Computed values

## Al2 B3 Ga1 N6 (P3m1, no. 156)
mBJ results
hole effective mass (harmonic mean over directions): 0.790 m_0

## Na6SiWO8 (P2), -1% biaxial strain in the (100) plane
DFT (PBEsol) results
remark: doubtful
hole effective mass (harmonic mean over directions): 2.941 m_0

## tin tungsten sulfide (SnWS₅) (C2, no. 5)
DFT (PBEsol) results
remark: doubtful: the gap is so narrow that the bands may be inverted
hole effective mass (harmonic mean over directions): 0.225 m_0

## Mg2WGeO6 (R3)
mBJ results
hole effective mass (harmonic mean over directions): 2.242 m_0

## scandium gallium nitride (ScGaN₂) (P3m1, no. 156), cell parameters taken from ScAlN₂
r2SCAN meta-GGA results
hole effective mass (harmonic mean over directions): 2.304 m_0

## ScGe2SbTe5 (P3m1), -1.5% biaxial strain in the (0001) plane
r2SCAN meta-GGA results
hole effective mass (harmonic mean over directions): 0.077 m_0

## Ga2BP3 (Imm2), +3% biaxial strain in the (001) plane, other dimensions held
DFT (PBEsol) results
hole effective mass (harmonic mean over directions): 0.226 m_0
strain energy per atom: 21.21 meV atom⁻¹
mean in-plane stress σ_∥ (positive = tensile): 6.297 GPa

## tetragonal BaTiO₃, (100) in-plane biaxial strain of +3%, no out-of-plane cell relaxation
DFT-LDA results
remark: doubtful
hole effective mass (harmonic mean over directions): 1.152 m_0

## tungsten molybdenum sulfide (WMo₃S₈) (Imm2, no. 44), +1.6% equibiaxial strain in (010)
TPSS results
hole effective mass (harmonic mean over directions): 0.625 m_0

## Al4 S1 Se1 Te2 (P3m1, no. 156)
PBE+D3(BJ) results
hole effective mass (harmonic mean over directions): 0.398 m_0

## Al2 As1 P1 (R3m, no. 160)
PBE+D3 results
hole effective mass (harmonic mean over directions): 0.285 m_0
Hill-averaged shear modulus G_H: 44.53 GPa
Hill-averaged Young's modulus: 111.9 GPa
elastic tensor component C11: 144.6 GPa
elastic tensor component C12: 47.30 GPa

## scandium gallium aluminum nitride (Sc₃Ga₂AlN₆) (Cm, no. 8)
r2SCAN+D3(BJ) results
hole effective mass (harmonic mean over directions): 0.651 m_0

## H6 La1 O6 Y1 (P-6, no. 174), (0001) in-plane biaxial strain of +2.4%, no out-of-plane cell relaxation
DFT (PBE) results
hole effective mass (harmonic mean over directions): 1.070 m_0

## yttrium scandium gallium nitride (Y₂Sc₂GaN₅) (R3m, no. 160)
DFT (PBEsol) results
hole effective mass (harmonic mean over directions): 0.557 m_0

## cubic perovskite PbSnO₃
DFT (PBE) results
remark: doubtful
hole effective mass (harmonic mean over directions): 1.533 m_0

## calcium lead telluride (CaPbTe₂) (P4/mmm, no. 123), +2.4% equibiaxial strain in (001)
TPSS results
hole effective mass (harmonic mean over directions): 0.184 m_0
strain energy per atom: 11.08 meV atom⁻¹
mean in-plane stress σ_∥ (positive = tensile): 2.181 GPa

## α-NaS (P-62m, no. 189), +2.4% equibiaxial strain in (0001)
DFT (PBEsol) results
hole effective mass (harmonic mean over directions): 1.070 m_0

## Al1 B5 N6 (P31m, no. 157)
DFT (PBE) results
hole effective mass (harmonic mean over directions): 0.749 m_0

## indium aluminum nitride (InAlN₂) (P3m1, no. 156), (0001) in-plane biaxial strain of +1.5%, no out-of-plane cell relaxation
DFT (PBE) results
hole effective mass (harmonic mean over directions): 0.369 m_0
strain energy per atom: 6.313 meV atom⁻¹
mean in-plane stress σ_∥ (positive = tensile): 4.917 GPa

## Al1 B2 Ga1 N4 (Pmm2, no. 25)
r2SCAN+D3(BJ) results
remark: doubtful
hole effective mass (harmonic mean over directions): 0.928 m_0

## SnHgSe2, sheet
r2SCAN meta-GGA results
hole effective mass (harmonic mean over directions): 0.770 m_0

## hafnium zirconium oxide (HfZr₃O₈) (Amm2, no. 38), (001) in-plane biaxial strain of -3%, no out-of-plane cell relaxation
DFT (PBEsol) results
remark: doubtful
hole effective mass (harmonic mean over directions): 1.171 m_0

## 8H-ZnS (P63mc)
DFT-LDA results
hole effective mass (harmonic mean over directions): 0.392 m_0
observed: ZnS (phase not stated): hole mass = 0.59 m_e

## Mg4 S3 Te1 (Pm, no. 6), +2.25% uniaxial deformation along [010]
PW91 results
hole effective mass (harmonic mean over directions): 0.740 m_0

## indium aluminum phosphide (In₅AlP₆) (Cm, no. 8), -3% uniaxial deformation along [001]
PBE+D3 results
hole effective mass (harmonic mean over directions): 0.182 m_0

## zinc scandium selenide (ZnSc₂Se₄) (I-42m, no. 121), cell parameters taken from ZnIn₂Se₄
DFT-LDA results
hole effective mass (harmonic mean over directions): 1.592 m_0

## hexagonal GeO₂, +1.5% equibiaxial strain in (11-20)
GLLB-SC results
remark: doubtful
hole effective mass (harmonic mean over directions): 3.212 m_0

## tungsten molybdenum telluride (WMo₃Te₈) (Imm2, no. 44), -1.5% equibiaxial strain in (010)
rev-vdW-DF2 results
hole effective mass (harmonic mean over directions): 0.676 m_0
mean in-plane stress σ_∥ (positive = tensile): -2.389 GPa

## alpha-CsSO₂F, -3% equibiaxial strain in (001)
DFT (PBEsol) results
hole effective mass (harmonic mean over directions): 7.176 m_0
strain energy per atom: 3.294 meV atom⁻¹
mean in-plane stress σ_∥ (positive = tensile): -0.706 GPa

## O2 Si1 (Ima2, no. 46)
WC results
remark: doubtful
hole effective mass (harmonic mean over directions): 4.492 m_0

## Ge4 Si3 Sn1 (P-4m2, no. 115), +1.6% uniaxial deformation along [001]
r2SCAN meta-GGA results
hole effective mass (harmonic mean over directions): 0.118 m_0
strain energy per atom: 1.949 meV atom⁻¹
σ (uniaxial, tension positive): 1.717 GPa

## C4 Si3 Zr1 (P3m1, no. 156)
r2SCAN meta-GGA results
hole effective mass (harmonic mean over directions): 0.259 m_0